Calculated properties

Calculations on a Si dangling bond (backed by two Si and one Ge, a centre of the Pb family) near the interface of SiO2 on Si0.5Ge0.5(001) strained to Si (0.9 Å into the Si0.5Ge0.5 from interface 1, Fermi level at the VBM of Si0.5Ge0.5, against H2 molecules) with HSE06 (remark: one site in one model; not checked against measurements) yield a defect formation energy from the H-passivated site, charge state +1 of 1.53 eV, a defect formation energy from the H-passivated site, charge state 0 of 1.16 eV and a defect formation energy from the H-passivated site, charge state -1 of 1.46 eV.
With HSE06-D3(BJ)//r2SCAN+rVV10, we obtain for the reaction O-H* + SiH3(NSi2H6) → O-SiH2(NSi2H6)* + H2 (first ligand exchange) on OH-terminated α-cristobalite SiO<sub>2</sub>(101) with 4.9 OH nm⁻² as single silanols (periodic cell with a 1.63 nm² cross section) (remark: not checked against measurements) a ΔE<sub>ads</sub> of the pre-reaction complex (negative when bound) of -0.65 eV, a ΔE from infinitely separated reactants to infinitely separated products of -1.50 eV and a reaction energy ΔE<sub>r</sub> before product desorption, referenced to the separated reactants of -1.37 eV.
Calculations on the bond scission of adsorbed CHNH that gives HCN* and H* on rhodium (111) with harmonic transition-state theory on RPBE//rev-vdW-DF2 yield a log10 of the forward rate constant in s⁻¹ at 200 °C of 3.0, a log10 of the forward rate constant in s⁻¹ at 300 °C of 4.9, a log10 of the forward rate constant in s⁻¹ at 400 °C of 6.2 and a log10(k<sub>rev</sub>/s⁻¹) at 300 °C, per site at unit coverages of 4.8.
With r2SCAN+rVV10, we obtain for the etch step *Hf + *OH + HBr(g) → *Hf-Br + H2O(g) (HBr turning OH into H2O; once the site has reacted with 1 HBr) on pristine monoclinic HfO<sub>2</sub>(-111) (lateral cell area of 1.31 nm²) (remark: other bonds change too) a ZPE correction to the reaction energy (separated reactants → separated products) of 0.05 eV.
With RPBE//rev-vdW-DF2, we obtain for SiOH_ads on tungsten (110) (remark: the same calculation in rev-vdW-DF2 missed its lab check) a formation energy w.r.t. H<sub>2</sub>O(g) + SiH<sub>4</sub>(g) + H<sub>2</sub>(g) of -2.00 eV.
With HSE06-D3(BJ)//r2SCAN+rVV10, we obtain for the reaction O-[C4H12NSi]* + MoOCl4 → O-MoOCl3* + [C4H12NSi]Cl at a full inhibitor layer of bis(dimethylamino)dimethylsilane (bound by SiMe2(NMe2)2 + H* → SiC4H12N* + C2H7N; 1.8 per nm²), less one molecule per cell, on amorphous Al2O3 with 7.2 OH per nm² (1.11 nm² cell) (remark: not checked against measurements; one patch of a glass that a learned potential made; other bonds change too; the slab has a lower form) an energy change of reaction from isolated reactants to adsorbed products of -1.21 eV and an overall energy change of reaction from isolated reactants to isolated products of -0.37 eV.
Calculations on an O atom (bonded to 2 Ga and 1 Zn at 1.86 to 2.10 Å) in amorphous InGaZnO4 (cooled at 270 K/ps) (defect-free, quenched sample 8) with LAK on r2SCAN geometries (remark: such values missed their lab check; a learned potential made the glass; the sign means little, as η is near 1) yield a nuclear quadrupole coupling constant C_Q of ¹⁷O of 2.47 MHz.
With PBEsol with a finer k-mesh on r2SCAN+rVV10 geometries, we obtain for a shorted capacitor of polar (Pca21) Hf0.5Zr0.5O2 (001) between W(110) electrodes (8 cation planes thick, ordered alloy, bcc W strained to fit the film, abrupt single-domain model, polarization counted from cubic fluorite, with Al in place of all the outermost cations and 1/2 O removed for each outermost cation at its top interface, at the top electrode) (remark: the same calculation in r2SCAN+rVV10 missed its lab check; includes any change in the interface's bonding) an n-type Schottky barrier for P away from the electrode relative to P toward it of 0.84 eV.
Calculations on the bond scission of adsorbed CCCHCO that gives CCHCC* and O* on copper (111) with optB88-vdW//rev-vdW-DF2 (remark: the same calculation in rev-vdW-DF2 missed its lab check) yield a forward barrier E<sub>a</sub>,fwd, referenced to the adsorbed reactant of 1.88 eV.
With B3LYP-D4/C-PCM, we obtain for the third transition state in the aqueous cleavage of the Ga-P bond of GaCl2(H2O)-PH2 (a cluster model of GaP) by HF (3 further explicit waters, etchant at 1 mol/L, a path on which the metal first binds the new group; at this point: Ga-P breaks) a gallium–phosphorus separation along the bond to the leaving group of 3.157 Å and an absolute value of the imaginary frequency of 68 cm^-1.
With PBEsol on HSE06 geometries, we obtain for Va<sub>Si</sub>–Va<sub>Si</sub> in elemental silicon (charge +1, spin 1/2, about C2h symmetry, nucleus: Si with 4 Si at 2.35 to 2.37 Å, 5.91 Å from the atom with the most spin, mean of 4 alike) (remark: the ground state is unsure; not the lowest state that a search found) a local spin population from Voronoi analysis of 0.010 electrons.
Calculations on an isolated neutral S–Pb atom pair (lowest-energy electronic solution found, vs. two non-interacting atoms) with scalar-relativistic r2SCAN (remark: not checked against measurements; lacks spin-orbit coupling, which matters here) yield an interaction energy at a separation of 1 Å of 154.7 eV, an interaction energy at a separation of 1.1 Å of 100.8 eV, an interaction energy at a separation of 1.2 Å of 66.19 eV, an interaction energy at a separation of 1.3 Å of 43.11 eV, an interaction energy at a separation of 1.4 Å of 27.30 eV and an interaction energy at a separation of 1.5 Å of 16.35 eV.